Task: estimate the RPBE//r2SCAN+rVV10 result for the removal of one surface atom as Ti(g) on restructured C54 TiSi2(001) with 15.3 O nm⁻² adsorbed on the initially bare surface (1.57 nm² supercell) (remark: not checked against measurements; a rebuilt layer, which a real surface needn't reach; an upper bound).
Answer: removal energy (at the easiest site found, with any ligands taken from the surface) 6.45 eV

Q: What does PBEsol (partly with r2SCAN force constants) + T-matrix and Boltzmann transport give for a S(O) center in monoclinic Ga2O3 (threefold-coordinated O site with two octahedral Ga neighbors, charge state +2, S relaxed off-site, no free-carrier scattering, 1×10²⁰ defects/cm³) (remark: the same calculation in r2SCAN missed its lab check on dopants that give free carriers; the longest shear waves are probably too slow)?
A: The mean phonon-defect scattering rate from the mass change alone (1 THz) is 0.0047 ns⁻¹.

Task: estimate the rev-vdW-DF2 result for an ordered monolayer of the phosphonic acid C6H7O3P (R-PO(OH)2 → RPO3H* + H*, R = phenyl, H* on a surface anion) on bare tetragonal SrTiO3(001), SrO-ended (molecules packed at 3.3 per nm², 1 to a cell) (remark: this kind of calculation missed its lab check; such changes were mostly too negative; protons moved, so the layer isn't quite the equation's product).
Answer: change in work function on coating (the step in the vacuum level, with no band bending) 2.40 eV

Task: estimate the PBEsol on rescaled r2SCAN geometries result for the bound vacancy–fluorine pair in Pd [Fm-3m] (vacancy creation plus F insertion beside 12 Pd, HF dissociating to supply F and give off H2) (remark: not checked against measurements; run without spin, though r2SCAN would give the crystal moments).
Answer: solution energy (without zero-point energy) 3.19 eV and solution energy (with zero-point energy from r2SCAN) 3.09 eV

Task: estimate the r2SCAN meta-GGA result for an O atom (bonded to 1 In and 2 Zn; 2.97 Å from the defect) at an O vacancy with one H 2.2 Å away (charge -1; as H on metal; the missing O was bonded to 1 In, 1 Ga and 1 Zn; the metals nearest to the vacant site are In at 1.6 Å, Ga at 1.7 Å, Zn at 2.5 Å, Zn at 2.7 Å and Ga at 3.7 Å) in InGaZnO4 with an amorphous structure (remark: such values missed their lab check; a learned potential made the glass; metals trap two of the electrons, and in HSE06 such forms are almost never as stable as charge +1; the sign means little, as η is near 1).
Answer: quadrupole coupling C_Q of ¹⁷O 4.70 MHz and field-gradient asymmetry η 0.91

Task: estimate the GGA-PBEsol result for Cd-doped wurtzite ZnO with Cd on 8.33% of cation sites ((0001) growth plane, 0% biaxial strain, disorder represented by a single quasi-random Zn44Cd4O48 supercell) (remark: not checked against measurements).
Answer: lattice constant a 3.259 Å and lattice constant c 5.252 Å

Q: What does transition-state theory on rev-vdW-DF2//r2SCAN+rVV10 give for the reaction GaCl3(g) → GaCl2* + Cl* (dissociative adsorption; GaCl2 goes to the N atom and Cl to the Al atom) at two top atoms that face each other across a trough (bare Al and bare N) on clean (10-10) surface of AlN (1.23 nm² supercell) (remark: r2SCAN+rVV10 missed its lab check on barriers; other bonds change too)?
A: The log10 of the rate constant of crossing the barrier in s⁻¹ (from the adsorbed state, 1100 °C) is 11.8, the log10 of the rate constant of crossing the barrier in s⁻¹ (from the adsorbed state, 1350 °C) is 12.0 and the log10 of the rate constant of crossing the barrier in s⁻¹ (from the adsorbed state, 1600 °C) is 12.1.

Q: What does one-shot HSE06 on r2SCAN+rVV10 orbitals and geometries give for an unsupported (110) nanosheet comprising 8 cationic layers of m-Hf0.5Zr0.5O2 (P21/c) (alternating Hf/Zr planes, 3 extra O in peroxide form per face per 38 Å² cell) (remark: not checked against measurements; the k-mesh can miss a band edge)?
A: The electron affinity (from the bulk band edge, face with the higher vacuum level) is 3.65 eV and the electron affinity (from the bulk band edge, face with the lower vacuum level) is 3.15 eV.